We ran DFT-PBE on MgSnN2 (space group P-4m2) and found that its lowest zone-centre optic mode frequency (negative when imaginary) is 194.3 cm-1.
We ran DFT (LDA) on LiBSe$_2$ (space group P3m1, No. 156) (+3% biaxial strain in the (0001) plane) and found that its lowest zone-centre optic mode frequency (negative when imaginary) is 28.08 cm-1.
We ran DFT-PBEsol on chalcopyrite silver selenogallate and found that its lowest zone-centre optic mode frequency (negative when imaginary) is 24.65 cm-1.
We ran SevenNet-l3i5 (machine-learned potential) on CoTiAl (space group F$\bar{4}$3m, No. 216) and found that its lowest zone-centre optic mode frequency (negative when imaginary) is 114.4 cm-1.
When GeSi$_2$ (space group I$\bar{4}$m2, No. 119) (-1% biaxial strain in the (001) plane) is calculated with DFT (LDA), the lowest zone-centre optic mode frequency (negative when imaginary) is 92.96 cm-1.
When Cd$_2$SSe (space group P3m1, No. 156) (-1.5% biaxial strain in the (0001) plane) is calculated with MACE-MPA-0 (machine-learned potential), the lowest zone-centre optic mode frequency (negative when imaginary) is 36.20 cm-1.
When tin(IV) oxide (space group P6$_2$22, No. 180) is calculated with rigid-ion Morse (force field), the lowest zone-centre optic mode frequency (negative when imaginary) is 22.03 cm-1.
We ran DFT-PBE on Ni$_2$AgSn (space group Fm$\bar{3}$m, No. 225) and found that its lowest zone-centre optic mode frequency (negative when imaginary) is 138.6 cm-1.